DFT results

Calculations on Sr3Ca2Bi2O2 (P-4m2) with r2SCAN yield a hole mass (harmonic mean over directions) of 0.217 m_e and a highest zone-centre vibration of the computed cell of 404.5 cm⁻¹. Calculations on CaRh2TlGe (I4mm) (at 5 GPa) with r2SCAN yield a lowest optical phonon at the zone centre (negative if imaginary) of 88.45 cm⁻¹. With r²SCAN+rVV10, we obtain for CsLiMgTe2 (C2/m) an energy of formation of -1.24 eV per atom. Calculations on Zr2Co2Ag (Immm) (-0.75% equibiaxial strain in (001)) with r2SCAN yield a lowest optical phonon at the zone centre (negative if imaginary) of 109.4 cm⁻¹. Calculations on NiAg2In4 (R-3m) with SevenNet-0 (machine-learned potential) yield an energy of formation of -0.02 eV per atom. Calculations on Pb3SeTe2 (Immm) with HSE06 yield a calculated band gap of 0.97 eV. Calculations on Ti4Si2CN (P-3m1) with optB86b-vdW yield a density of states within about 0.2 eV of the Fermi level of 0.413 states/eV per atom. With HSE06, we obtain for Mg2BN2Br (C2/c) a calculated smallest direct gap of 5.095 eV. Calculations on Pb7S5Se2 (R3m) with GAM yield a mean electron mass of 0.62 electron masses. With r2SCAN, we obtain for W2AgRh (Pmm2) a density of states within about 0.2 eV of the Fermi level of 0.645 states/eV per atom, a mean Fermi velocity of 4.247 10⁵ m/s, a Drude plasma energy (mean over directions) of 4.950 eV and a resistivity times mean free path, ρλ (mean over directions) of 9.936 10⁻¹⁶ Ω m². Calculations on In4As2PSb (I-4) with r2SCAN yield a lattice constant a of 6.170 Å, a lattice constant c of 12.33 Å, a density of 5.392 g/cm³, a mean distance to the nearest neighbour of 2.631 Å, a shortest distance from In to its first shell of neighbours of 2.589 Å and a longest distance from In to its first shell of neighbours of 2.792 Å. Calculations on Ti3SnO8 (Immm) with rigid-ion Morse (force field) yield a highest zone-centre vibration of the computed cell of 896.0 cm⁻¹. Calculations on HfW2N3 (R32) with r2SCAN yield a resistivity at 300 K of 49.4 μΩ cm. With rVV10, we obtain for TiSnTaSe6 (P3m1) an energy of formation of -0.66 eV per atom. With r2SCAN, we obtain for Ti2Nb5 (R-3m) a lowest optical phonon at the zone centre (negative if imaginary) of 57.03 cm⁻¹. Calculations on Au2Ga2SSe3 (C2) with HSE06 yield a volume of 23.9 Å³ per atom. With r2SCAN, we obtain for Si3Ge2Sn (I-4m2) ([001] axis strained by +2.4%, remaining dimensions unchanged) an energy relative to the unstrained cell of 5.162 meV/atom and a uniaxial stress, positive in tension of 3.091 GPa. With PBEsol, we obtain for Zr2RuHg (P4/mmm) a volume of 18.9 Å³ per atom. With rVV10, we obtain for CuAlCOCl4 (P-1) (uniaxial strain ∥ [100]: -1%) a lowest optical phonon at the zone centre (negative if imaginary) of 32.66 cm⁻¹. Calculations on GaSnSe3 (P-31m) with LDA yield a volume of 24.9 Å³ per atom. Calculations on NbCoNiAl (F-43m) (pressure: 1.5 GPa) with PBEsol yield a volume of 12.8 Å³ per atom. Calculations on LiSe5S3 (P1) with HSE06+D3(BJ) (remark: doubtful: it includes the strain energy of another functional's geometry) yield an energy of formation of -0.02 eV per atom. With r²SCAN+SOC, we obtain for stannite-type copper zinc silicon sulfide a hole mass (harmonic mean over directions) of 0.642 m_e. Calculations on GeSi10C (P3m1) (+0.75% equibiaxial strain in (11-20)) with MACE-MPA-0 (machine-learned potential) yield an energy relative to the unstrained cell of 1.095 meV/atom and a mean in-plane stress, positive in tension of 1.219 GPa. With HSE06, we obtain for CaMgO2 (Pmmn) a calculated smallest direct gap of 5.941 eV. With MS1, we obtain for AlGa3S4Te2 (Cm) a hole mass (harmonic mean over directions) of 1.827 m_e and an energy of mixing from Ga2S2Te and Al2S2Te in the I41md structure of -0.828 meV/atom. Calculations on Cs2ThBr5I (I4mm) (uniaxial strain ∥ [100]: -0.8%) with r2SCAN (remark: without LO-TO splitting) yield a top optical phonon of 189 cm⁻¹. With r²SCAN+SOC, we obtain for PdCuSb2 (P-3m1) (at the lattice parameters of PdAuSb2) a density of states within about 0.2 eV of the Fermi level of 0.374 states/eV per atom and a mean Fermi velocity of 7.425 10⁵ m/s. With PBEsol, we obtain for InAuI2 (C2/m) a bulk modulus of 15 GPa. Calculations on TaIrPtNi (I-4m2) with HSE06 yield an energy of formation of -0.66 eV per atom. With HISS, we obtain for α-tin monosulfide (+3% equibiaxial strain in (001)) a calculated band gap of 1.79 eV. Measurements on unstrained SnS (Pnma) find a band gap of 1.09 eV. With r2SCAN, we obtain for InAl3N2As2 (Cm) an energy of formation of -0.54 eV per atom.